* monoclinic Co1 Fe4 Mn2 (C2): GGA-PBEsol (remark: doubtful: it relaxed to a cell whose proportions differ from the given one's by over 8%) density of states N(E) averaged over approximately EF ± 0.4 eV 1.283 states/eV per atom, spin polarization P close to the Fermi level -14.62 %, maximum site-projected spin moment 1.607 μ_B
* tetragonal Ge1 Sb4 Zn3 (I-42m), neutral Sb_Zn (site 1 of 2), 32-atom cell: HSE12 density of states N(E) averaged over approximately EF ± 0.4 eV 0.313 states/eV per atom
* Sc5NO5 (C2/m), neutral Sc vacancy (site 1 of 3), 33-atom cell: vdW-DF density of states N(E) averaged over approximately EF ± 0.4 eV 0.210 states/eV per atom
* Zr2RuZn3 (R-3m), neutral Zr-on-Zn antisite, 24-atom cell: LDA density of states N(E) averaged over approximately EF ± 0.4 eV 0.859 states/eV per atom
* cubic La4 Po1 Te3 (Pm-3m): HSE density of states N(E) averaged over approximately EF ± 0.4 eV 0.548 states/eV per atom
* tetragonal ordered Ba0.5Sr0.25Ca0.25 (P4mm), neutral Ba_Sr, 32-atom cell: HSE density of states N(E) averaged over approximately EF ± 0.4 eV 1.113 states/eV per atom
* monoclinic Co2 Fe5 Ni5 (C2/m): BEEF-vdW density of states N(E) averaged over approximately EF ± 0.4 eV 0.905 states/eV per atom, spin polarization P close to the Fermi level -56.01 %, maximum site-projected spin moment 2.654 μ_B
* orthorhombic Al3 Zr5 (Fmmm): GGA-PBEsol density of states N(E) averaged over approximately EF ± 0.4 eV 0.917 states/eV per atom
* monoclinic Mo1 S8 W1 Zr2 (Pm), neutral V_S (site 6 of 8), 24-atom cell: GFN1-xTB (tight binding) (remark: doubtful: it relaxed to a cell whose proportions differ from the given one's by over 8%) density of states N(E) averaged over approximately EF ± 0.4 eV 0.637 states/eV per atom
* ZrTiB4 (P6/mmm), Nb substituting for Ti, 25% Nb: TASK density of states N(E) averaged over approximately EF ± 0.4 eV 0.145 states/eV per atom
* hexagonal Cr2 N5 W3 (P-6m2), neutral V_Cr, 40-atom cell: GGA-PBEsol density of states N(E) averaged over approximately EF ± 0.4 eV 0.574 states/eV per atom, total spin moment per cell 0.069 μ_B, maximum site-projected spin moment 0.512 μ_B
* trigonal Ga1 Sn2 Ti6 (P31m), neutral V_Sn, 27-atom cell: GGA-PBEsol density of states N(E) averaged over approximately EF ± 0.4 eV 1.139 states/eV per atom
* D019 Fe3Ga (P63/mmc): GGA-PBEsol density of states N(E) averaged over approximately EF ± 0.4 eV 0.828 states/eV per atom, spin polarization P close to the Fermi level -1.27 %, maximum site-projected spin moment 2.166 μ_B; vs observed: Fe3Ga (Fm-3m): ordered moment = 1.5 μB (for Fe, 298 K, site A)
* tetragonal Mg5 Zn4 (I4/mmm), Ga_Zn, 1 in 12: r²SCAN+D3(BJ) density of states N(E) averaged over approximately EF ± 0.4 eV 0.307 states/eV per atom
* AgAl4 (I4/m): SOGGA11 density of states N(E) averaged over approximately EF ± 0.4 eV 0.375 states/eV per atom
* hexagonal Ta1 Zn3 (P63/mmc), Mn_Ta (site 2 of 2), 1 in 12: vdW-DF2 density of states N(E) averaged over approximately EF ± 0.4 eV 0.393 states/eV per atom, spin polarization P close to the Fermi level 4.66 %, total spin moment per cell 1.626 μ_B, maximum site-projected spin moment 2.217 μ_B
* rhombohedral Cd1 Mg3 Pt6 Si2 (R3m): GGA-PBEsol (remark: doubtful: the average over energy may be far from the value at the Fermi level itself, and can even change the other way) density of states N(E) averaged over approximately EF ± 0.4 eV 0.262 states/eV per atom
* Ti4Cu3Al (P4mm), neutral Ti vacancy (site 3 of 4), 32-atom cell: GGA-PBEsol density of states N(E) averaged over approximately EF ± 0.4 eV 0.677 states/eV per atom
* LaPd9In2 (P4/mmm): SG4 density of states N(E) averaged over approximately EF ± 0.4 eV 0.703 states/eV per atom
* Ni2In3 (P-3m1), Cd substituting for Ni, 1 in 12: AM05 density of states N(E) averaged over approximately EF ± 0.4 eV 0.325 states/eV per atom
* cubic In2 O1 Y6 (Fm-3m): HSE density of states N(E) averaged over approximately EF ± 0.4 eV 0.755 states/eV per atom
* tetragonal Ir2 V1 (I41/amd): r²SCAN+D3(BJ)-ATM density of states N(E) averaged over approximately EF ± 0.4 eV 0.703 states/eV per atom, spin polarization P close to the Fermi level 29.00 %, maximum site-projected spin moment 0.550 μ_B
* B2 IrAl (Pm-3m), Mo substituting for Ir, 6.25% Mo: GGA-PBEsol density of states N(E) averaged over approximately EF ± 0.4 eV 0.256 states/eV per atom
* tetragonal Ag3 Au1 Y2 (P4mm): AM05 density of states N(E) averaged over approximately EF ± 0.4 eV 0.379 states/eV per atom